First-principles data

1. MoW3S4Te4 in Cm: optB88-vdW volume 23.5 Å³ per atom
2. Au2SrGe2 in P4/nmm, (110) face, 4.4 Å film: r²SCAN+SOC work function 3.34 eV
3. Nb3Ta4C7 in R-3m: SOGGA density of states within about 0.4 eV of the Fermi level 0.339 states/eV per atom
4. Zr2TiRuN4 in P21/m, (100) surface, 10.2 Å film: HSEsol density of states within about 0.2 eV of the Fermi level 0.199 states/eV per atom
5. AlZr4N3 in P6_3/mmc: hybrid DFT (HSE06) density of states within about 0.4 eV of the Fermi level 0.214 states/eV per atom
6. Cd3STe2 in P3m1, neutral S monovacancy (site 1 of 2), 48-atom cell, from the pure elements: hybrid DFT (HSE06) (remark: doubtful: it includes the strain energy of another functional's geometry) formation energy 2.82 eV
7. VAl12 in Im-3, (001) surface, 3.8 Å film: DFT-PBEsol net magnetic moment 0.18 μB per atom
8. SnGa4Pd3Ba2 in C222, Ga-site Al (site 1 of 3), 1 in 12: r²SCAN+SOC (remark: doubtful: it includes the strain energy of another functional's geometry) substitution energy -0.04 eV
9. Pd4HfSc3 in R-3m, Hf-site W, 1 in 4: r²SCAN+SOC (remark: doubtful) substitution energy 3.02 eV
10. Ca2Rh3AgO8 in R3m, neutral O vacancy (next to 1 Ca, 3 O and 3 Rh), 56-atom cell: hybrid DFT (HSE06) theoretical widest gap near the Fermi level 1.165 eV, theoretical gap between filled and empty levels 0.481 eV
11. Ti2WTa3C6 in P-1, neutral Ta-on-Ti antisite defect, 24-atom cell, from the pure elements: hybrid DFT (HSE06) (remark: doubtful: it includes the strain energy of another functional's geometry) formation energy 0.63 eV
12. RuMg2H4 in Cmcm: hybrid DFT (HSE06) theoretical widest gap near the Fermi level 1.637 eV, theoretical gap between filled and empty levels 1.637 eV
13. Al3Ru6TaTi2 in P-3m1, neutral Ru monovacancy (next to 4 Al and 4 Ti), 36-atom cell, from the pure elements: PET-OMat-S (machine-learned potential) formation energy 2.36 eV
14. Ga6RhSr in P4/mmm, neutral Ga monovacancy (5-fold site), 32-atom cell, from the pure elements: PET-MAD-S 1.6 (machine-learned potential) formation energy 1.07 eV
15. Al6PAs5 in Cm, (010) face, 6.0 Å film: DFT-PBEsol theoretical band gap 0.29 eV
16. AuAgCl4, neutral Cl monovacancy (2-fold site) in a sheet, 36-atom cell: DFT (r2SCAN) (remark: doubtful) electron affinity 6.23 eV